Simulation summary

* bare CoSi2(111), ending in a Si-Co-Si trilayer, surface Co atom (bonded to 7 Si, and to Al of the adsorbate; 0.6 Å below the adsorbate-free surface's top heavy atom) beside reacted AlMe2(OiPr) (split into C4H10AlO (on Co and Si) and CH3 (on Si)), coverage 0.91 per nm²: r2SCAN on r2SCAN+rVV10 geometries (remark: other products may be lower) ground-state Bader charge of Co -1.65 e, net Bader charge of the core-ionized cobalt atom, core-hole charge included -1.23 e
* bare Co(0001), surface Co atom (bonded to 9 Co, and to Al of the adsorbate; level with the adsorbate-free surface's top heavy atom; one of 3 alike) beside reacted AlEt3 (split into C4H10Al (on Co) and C2H5 (on Co)), coverage 1.19 per nm²: r2SCAN on r2SCAN+rVV10 geometries (remark: other products may be lower) ground-state Bader charge of Co -0.39 e, net Bader charge of the core-ionized cobalt atom, core-hole charge included -0.39 e, Co local magnetic moment (spin part, ground state) 1.70 μ_B, μ_spin(Co) with the core hole 0.42 μ_B